Calculated properties

Compound & Space group & System & Method & Remark & Magnetic moment per atom [μB/atom] & expt. \\
\hline
UFe4Si4 & I4/m & - & MS0 & not the ground state & 0.22 & - \\
V2Pt3S4Se6 & P3m1, #156 & (0001)-plane biaxial strain: -1.5% & r2SCAN+D3(BJ) & - & 0.15 & - \\
Mn2Rh3Ge & P63/mmc, #194 & lattice parameters set to Mn2Co3Ge values & hybrid DFT (HSE06) & - & 1.44 & - \\
Mn2As2O7 & C2/m & spins ferromagnetic & rSCAN & - & 0.91 & - \\
Mn3N2 & I4/mmm, #139 & uniaxial strain ∥ [001]: +3%, transverse dimensions constant & DFT (r2SCAN) & not the ground state & 1.84 & - \\
CeAu2Ga2 & I4/mmm, #139 & - & DFT (LDA) & doubtful & 0.14 & - \\
CrAg3Se4 & P-43m, #215 & - & TASK & - & 0.13 & - \\
Fe4N3 & I4/mmm, #139 & - & DFT (r2SCAN) & - & 1.54 & - \\
NiRhPdGa & F-43m & +1% biaxial strain in the (001) plane & DFT (LDA) & - & 0.17 & - \\
TiO & F-43m, #216 & - & DFT (PBEsol) & - & 0.06 & - \\
NpAsTe & P4/nmm, #129 & - & DFT (PBEsol) & - & 1.19 & - \\
HfVS3Te & P3m1, #156 & - & DFT (LDA) & - & 0.18 & - \\
Ag2MnGeS4 & I-4 & spins up-up-down & DFT (r2SCAN) & - & 0.21 & - \\
MnSbS2Br & C2/m, #12 & - & HSEsol & - & 1.00 & - \\
RuPtCoAl3 & P4mm & +1.5% biaxial strain in the (001) plane & DFT (PBEsol) & - & 0.05 & - \\
D03 Mn3Si & - & - & AM05+SOC & doubtful & 0.27 & - \\
Cd2IrO4 & P2/m, #10 & lattice parameters set to Mn2IrO4 values & DFT (r2SCAN) & - & 0.14 & - \\
Fe2B & I4/mcm, #140 & at a pressure of 4.5 GPa & DFT (LDA) & - & 0.99 & Fe2B (I4/mcm) at ambient pressure: saturation moment per atom 1.27 μB (extrapolated to 0 K) \\
Hf2MnNi3 & R-3m, #166 & tetrahedral magnetic structure & DFT (LDA) & - & 0.00 & - \\
Ti3Co3RhAl & C2221, #20 & - & DFT (r2SCAN) & - & 0.37 & - \\
LaNi7O12 & Im-3, #204 & at a pressure of 6 GPa & BEEF-vdW & - & 0.23 & - \\
Mn6ZnSiN2 & P4/mmm & - & DFT (PBEsol) & - & 0.66 & - \\
VCu3 & P63/mmc, #194 & - & DFT (r2SCAN) & - & 0.00 & - \\
FeRh2Se4 & P-1, #2 & - & DFT (LDA) & - & 0.00 & - \\
Cu2RhCo4Ni & P4/mmm & - & hybrid DFT (HSE06) & - & 1.20 & - \\
Sc3Ag3MnSe8 & R-3m, #166 & - & DFT (LDA) & - & 0.21 & - \\
MnN2Se2 & P-3m1 & +3% biaxial strain in the (0001) plane & r2SCAN+rVV10 & - & 0.60 & - \\
MgMnCoPt & F-43m, #216 & - & DFT (PBEsol) & - & 1.04 & - \\
C6H15Cl3CuN2O & Pna21, #33 & - & HLE17 & - & 0.04 & - \\
MoCo2Pt & I4/mmm, #139 & at a pressure of 10 GPa & DFT (PBEsol) & - & 0.00 & - \\
Tl2LiMnH6 & P-3m1 & at 2 GPa & HSE12s & - & 0.20 & - \\
FeCo2Pt5Ni2 & P2/m, #10 & - & LDA (VWN) & - & 0.95 & - \\